When the neutral complex [Au(SO4)(OH)(H2O)2] in water (square planar, singlet, ligand bound by 1 sulfuryl O; ligand, in any protonation state: sulfate) is calculated with ωB97M-V/SMD//B3LYP-D4 with no outer waters, the Wiberg bond order from Au to the ligand's sulfuryl O is 0.50, the Wiberg bond order from Au to hydroxide is 0.59, the lowest Wiberg bond order from Au to water is 0.29 and the highest Wiberg bond order from Au to water is 0.30.